Computed values

compound & symmetry & theory & surface energy [J/m2] \\
\hline
Rh₃Zr₂Hf(1 1 4) surface & Immm & r2SCAN & 1.98 \\
Ru₂TaTi(1 1 1) surface & Fm-3m & r2SCAN & 2.59 \\